{"formula": "InCdRh₂", "sg": "Fm3̄m", "xc": "r2SCAN", "net spin moment [Bohr magnetons per atom]": 0.00}
{"formula": "TlAsCl₄", "sg": "P1̄", "xc": "r2SCAN+rVV10", "net spin moment [Bohr magnetons per atom]": 0.00}